First-principles data

## BaP3 (#12)
r²SCAN results
shear modulus: 25 GPa
Young's modulus: 64 GPa

## C40 niobium disilicide
r²SCAN results
density: 5.67 g/cm³
energy above competing phases: -125 meV/atom
cohesive energy: 5.78 eV/atom
states at Fermi level: 0.34 per eV per atom
measured: density 5.7 g/cm³ (X-ray)

## orthorhombic tantalum(V) nitride, (100) face
r²SCAN results
surface energy: 1.44 J/m²

## Zn5Sr (#191)
r²SCAN results
width of the hyperbolic range of photon energy: 0.00 eV
chroma C*: 4
lightness L*: 83.9
redness a*: -3
yellowness b*: -3
least plasma energy over polarisations: 5.66 eV

## GeNb2O6 (#15)
G0W0@r²SCAN, with spin-orbit coupling where it matters, at 300 K results
density-of-states mass of the electrons by G0W0: 4.02 mₑ

## ordered MgTe0.75S0.25 (#25)
r²SCAN, of the electrons alone, at long wavelengths results
birefringence: 0.003
refractive index: 2.187

## SnZrO4 (#65)
PBE0 results
electronic permittivity: 4.05
lowest optical vibration at Γ: 134 cm⁻¹
highest vibration at Γ, with the longitudinal shift: 777 cm⁻¹

## Ga2CuAsTe2 (#119)
HSE06 results
theoretical least direct gap: 0.93 eV

## GeSb2S4 (#160)
r²SCAN+rVV10 results
density: 4.52 g/cm³
energy above competing phases: 116 meV/atom
cohesive energy: 3.34 eV/atom

## VZrSi (#129)
r²SCAN+D4 results
density: 5.81 g/cm³
energy above competing phases: -64 meV/atom
states at Fermi level: 0.42 per eV per atom

## EuLi2SiSe4 (#121)
r²SCAN results
density: 4.55 g/cm³
energy above competing phases: 4 meV/atom
cohesive energy: 3.88 eV/atom

## Ru2Si (#62), (210) face
LDA results
work function: 5.14 eV